With DD-PBE0 on HSE06 geometries, we obtain for a pair made of an O antisite on the N site and a H interstitial defect (O_N–H_i) in sinoite (Si2N2O) (charge +1, spin 1/2, about C1 symmetry, nucleus: N with 3 Si at 1.69 to 1.75 Å, 2.53 Å from the atom with the most spin) (remark: this charge is never the stable one) a ¹⁴N isotropic hyperfine coupling constant of 7.17 MHz, a ¹⁴N dipolar HFCC A_dip (A∥ = A_iso + 2A_dip) of 1.99 MHz, a ¹⁴N quadrupole coupling constant e²qQ/h of -2.33 MHz and a local spin population from Voronoi analysis of 0.032 electrons.